[PBEsol] amorphous SiO2 with 4.1 OH per nm², band of the bend of OH bonded to Si (mixed with the Si-O stretch of OH bonded to Si; motion of the slab's own bonds; the higher in wavenumber of 2 such; one mode per cell) at the reacting site before the step O-H* + Si2Cl6 → O-Si(SiCl3)Cl2* + HCl (SiCl3 = trichlorosilyl), 1.5 nm² cell (remark: such values missed their lab check in r2SCAN+rVV10; one small patch, and a learned potential made the glass; less sure, as it couples to atoms that were held): wave number (harmonic) = 852 1/cm